Computed values

[r2SCAN] F on O's site in amorphous InGaZnO4, charge -1, as a fluoride ion, with two electrons trapped near it, with F bonded to Ga at 1.87 Å, Zn at 2.29 Å, In at 2.29 Å (remark: a learned potential made the glass; in a larger cell the conduction band may take its electrons): highest harmonic wavenumber of the defect's atoms, with the host held = 468 cm-1, Bader charge of that F = -0.80 e